Calculated properties

Q: What does LDA give for wz-Al0.75Sc0.25N containing substitutional C and O at anion-site fractions of 4.17% and 4.17%, respectively (fully relaxed, single Al36Sc12C2N44O2 SQS)?
A: The static k value perpendicular to the c-axis at fixed strain is 9.50 and the ε_33^S (static) is 14.96.

Q: What does r²SCAN give for hexagonal wurtzite GaN having Mg on 12.5% of its cation sites and compensating vacancies on 4.17% of its N sites (fully relaxed, single Ga42Mg6N46 SQS) (remark: not checked against measurements)?
A: The static k value perpendicular to the c-axis at fixed strain is 9.93 and the ε_33^S (static) is 11.08.

Q: What does LDA give for wurtzite GaN co-doped with Sr (25% of cation sites) and Ge (25% of cation sites) (fully relaxed, single Ga24Sr12Ge12N48 SQS) (remark: not checked against measurements; the gap is narrow, which makes responses unsure)?
A: The static k value perpendicular to the c-axis at fixed strain is 12.91 and the ε_33^S (static) is 14.22.

Task: estimate the LDA result for wurtzite GaN co-doped with Zn (16.7% of cation sites) and Zr (16.7% of cation sites) ((0001) film, ε_xx = ε_yy = +2%, single SQS cell (Ga32Zn8Zr8N48)) (remark: not checked against measurements).
Answer: static k value perpendicular to the c-axis at fixed strain 12.15 and ε_33^S (static) 17.49